| Formula | Symmetry | System | Theory | Result |
|---|---|---|---|---|
| Se (elemental selenium) | C222₁, orthorhombic | - | r2SCAN+rVV10 | electron effective mass along c 0.78 m0; electron effective mass along a 0.80 m0; effective mass of electrons along the crystallographic b axis 1.2 m0 |
| Na₂TlNp₃Te₆ | C2/m, monoclinic | - | r2SCAN+rVV10 | ΔE to next VB (same spin) 0.07 eV |
| Ba₃ZnNb₂O₉ (barium zinc niobium oxide) | P3̄m1, trigonal | - | HSE | computed VBM–CBM gap 4.35 eV |
| Mg₅InSn₂ | Immm, orthorhombic | 119Sn Mössbauer spectroscopy | r²SCAN | δIS (Sn, rel. to CaSnO₃ or SnO₂) 2.25 mm/s; QS(Sn) -1.57 mm/s; Sn-site Vzz 17.1 ×10²¹ V/m²; EFG asymmetry parameter η at the Sn site 0.82 |
| LaMg10Ag2 | Fmmm | - | r²SCAN | modulus of elasticity in shear 26.8 GPa; Young's modulus E 67.5 GPa; Poisson's ratio 0.26; crystal density 3.37 g/cm3; bulk modulus B 46.6 GPa; universal anisotropy factor AU 0.50 |
| La4Br5Cl | C2/m | - | r2SCAN+rVV10 | stiffness matrix element C44 31.0 GPa; stiffness matrix element C55 10.4 GPa; stiffness matrix element C66 10.9 GPa; stiffness matrix element C15 10.5 GPa; stiffness matrix element C25 -10.3 GPa; stiffness matrix element C35 -6.9 GPa |
| Zr₃IrPd | Cmcm, orthorhombic | - | r²SCAN | interband contribution to ε2 at 0.5 eV 102; interband contribution to ε2 at 0.75 eV 69; interband contribution to ε2 at 1 eV 48; interband contribution to ε2 at 1.25 eV 35; interband contribution to ε2 at 1.5 eV 33; interband contribution to ε2 at 2 eV 19 |
| Y3Mg3CuSn2 | P-62m | - | r²SCAN | Y 4d orbital occupancy per atom 2.3; EF-referenced center of mass of the occupied Y 4d partial DOS -1.90 eV; Cu 3d orbital occupancy per atom 9.8; EF-referenced center of mass of the occupied Cu 3d partial DOS -3.18 eV; Sn 5s orbital occupancy per atom 1.4; EF-referenced center of mass of the occupied Sn 5s partial DOS -7.87 eV |
| Ca₂MnO₃(PO₄) | Cm, monoclinic | - | HSE | highest Mn on-site moment magnitude within atom-centered spheres 1.51 μB |
| K₃PaPu₃Se₈ | R3̄m, rhombohedral | - | r2SCAN+rVV10 | ΔHf -1.79 eV per atom |
| Ca₃C₃Se | P1, triclinic | - | r²SCAN | Se-site Vzz -4.66 ×10²¹ V/m²; EFG asymmetry parameter η at the Se site 0.15 |
| Fe₂Pt | Immm, orthorhombic | - | r²SCAN | Fermi-level density of states 0.55 per eV per atom |